r2SCAN run on 4H-SiC, Y atom occupying a Si lattice site, 4H polytype, quasi-cubic (k) Si site, neutral, 1 unpaired electron (remark: rough, as its electronic state depends on the k-points) finished: displacement of Y from the lattice site = 0.18 Å